Computed values

gas-phase dissociative electron attachment e⁻ + IrCp(CO) → IrCp⁻ + CO by CCSD(T)//ωB97X-D3(BJ) (remark: not checked against measurements; a ground state's spin is unsure) -> minimum energy thermochemically required for the reaction at 0 K 1.60 eV
the gas-phase dissociative electron attachment e⁻ + Te(NHMe)(NEtMe) → Te(NHMe)⁻ + NEtMe by ωB97M-V//ωB97X-D3(BJ) (remark: not checked against measurements) -> minimum energy thermochemically required for the reaction at 0 K 0.20 eV
dissociative electron ionisation of isolated PH2(NiPr2) (products: PH2, rearranged NiPr2⁺, 2 e⁻) by r²SCAN-D4//ωB97X-D3(BJ) (remark: not checked against measurements) -> minimum energy thermochemically required for the reaction at 0 K 7.13 eV
the gas-phase dissociative ionization e⁻ + GaMe2(iPr-amd) → GaMe2⁺ + iPr-amd + 2 e⁻, iPr-amd: N,N'-diisopropylacetamidinato by PBE0-D3(BJ)//ωB97X-D3(BJ) (remark: not checked against measurements) -> minimum energy thermochemically required for the reaction at 0 K 10.08 eV
gas-phase ion-pair formation e⁻ + Ta(NtBu)(NMe2)2 → Ta(NtBu)(NMe2)⁻ + NMe2⁺ (rearranged) + e⁻ by r²SCAN-D4//ωB97X-D3(BJ) (remark: not checked against measurements) -> minimum energy thermochemically required for the reaction at 0 K 9.36 eV
NiPr2⁻ + BH2 fragmentation channel in DEA to gaseous BH2(NiPr2) by PBE0-D3(BJ)//ωB97X-D3(BJ) (remark: not checked against measurements) -> minimum energy thermochemically required for the reaction at 0 K 4.80 eV
gas-phase dissociative ionization e⁻ + Zr(NHtBu)(OMe)3 → Zr(OMe)3⁺ + NHtBu + 2 e⁻ by B2GP-PLYP-D3(BJ)//ωB97X-D3(BJ) (remark: not checked against measurements) -> minimum energy thermochemically required for the reaction at 0 K 9.89 eV
gas-phase dissociative ionization e⁻ + HfH(NMe2)2 → HfH(NMe2) + NMe2⁺ (rearranged) + 2 e⁻ by ωB97M-V//ωB97X-D3(BJ) (remark: not checked against measurements; the spin-orbit correction may lower a closed shell slightly too much) -> minimum energy thermochemically required for the reaction at 0 K 9.69 eV